RhCuRbCl6 (space group C2, #5) by r2SCAN+rVV10 => spontaneous magnetization 0.048 T
Pt4U3 (space group R-3, #148) by r2SCAN => spontaneous magnetization 0.61 T, P(E_F) 48 %
TiU3Sb5 (space group P6_3/mcm, #193) by r2SCAN+rVV10 => spontaneous magnetization 0.42 T, P(E_F) 50 %
UNaFr2Cl6 (space group Fm-3m, #225) by r2SCAN+U => spontaneous magnetization 0.10 T
NpBiBaO2 (space group P1, #1) by r2SCAN+rVV10 => spontaneous magnetization 0.30 T, P(E_F) 48 %
K2CeUS4 (space group P2/m) by r2SCAN+rVV10 => spontaneous magnetization 0.21 T, P(E_F) 100 %
CrZnAl2 (space group P4/mmm) by r2SCAN => spontaneous magnetization 0.59 T, P(E_F) 10 %
Pu2Cl3F2 (space group C2/m) by r2SCAN => spontaneous magnetization 0.78 T
CuMnFe4O8 (space group F-43m) by r2SCAN+U => spontaneous magnetization 1.07 T, P(E_F) 100 %
Ca3Pu2TaN6 (space group C2/m) by r2SCAN => spontaneous magnetization 0.62 T, P(E_F) 94 %
(NH4)2CrF5 (space group Pnma) by r2SCAN+U+rVV10 => spontaneous magnetization 0.28 T
Mg4Y3La (space group P4/mmm, #123) by r2SCAN => spontaneous magnetization 0.007 T, P(E_F) -6 %
Co2Sb3 (space group R-3c, #167) by r2SCAN => spontaneous magnetization 0.088 T, P(E_F) 4 %
AmLi2F6 (space group P-31m, #162) by r2SCAN => spontaneous magnetization 0.55 T
PbCo2(HPO4)(PO4)(OH)·H2O (space group P21/m) by r2SCAN+U => spontaneous magnetization 0.18 T
VNb6In2Cl18 (space group R-3, #148) by r2SCAN+U => spontaneous magnetization 0.057 T